| Formula | Space group | Case | measured | Functional | Calculated smallest direct gap [eV] |
|---|---|---|---|---|---|
| Mg2SnSiO6 | Cm | - | - | HSE06@PBE | 4.089 |
| LiInSe2 | Pna21 | -1% biaxial strain in the (010) plane | unstrained LiInSe2 (Pna21): band gap 2.83 eV (298 K) | HSE06@PBE | 2.565 |
| Ga2Al2PAs3 | Cm | +2% uniaxial strain along [100] | - | GW (G₀W₀@PBE) | 1.850 |
| LaYH6O6 | P-6 | +2.4% (0001) biaxial strain | - | HSE06@PBE | 5.455 |